{"formula": "Lu2TlCsSe4", "sg": "P2/m, no. 10", "xc": "HSEsol", "enthalpy of formation [eV per atom]": -1.67}
{"formula": "WCrO4", "sg": "Immm, no. 71", "xc": "r2SCAN", "largest atomic magnetic moment [μ_B]": 2.35, "magnetic polarization J [T]": 0.00, "FM stabilisation energy against the most favourable competing order [meV per magnetic atom]": -41}
{"formula": "BeNH", "sg": "P4/nmm", "xc": "HSE06", "computed direct band gap [eV]": 5.21, "ρ [g/cm³]": 1.70}
{"formula": "Zn4KAs3", "sg": "R3m, no. 160", "xc": "r2SCAN+rVV10", "B0 [GPa]": 49}